{"formula": "C4H14Cl4N2Sn", "sg": "P21/c", "xc": "r²SCAN with spin–orbit coupling", "magnitude of the valence-band spin splitting [meV]": 0.00, "valence-band spin-splitting coefficient α [eV Å]": 0.00, "conduction band spin-splitting energy [meV]": 0.00, "conduction-band spin-splitting coefficient α [eV Å]": 0.00}
{"formula": "Rb5AtCl4", "sg": "C2/m", "xc": "r²SCAN with spin–orbit coupling", "magnitude of the valence-band spin splitting [meV]": 0.00, "valence-band spin-splitting coefficient α [eV Å]": 0.00, "conduction band spin-splitting energy [meV]": 0.00, "conduction-band spin-splitting coefficient α [eV Å]": 0.00}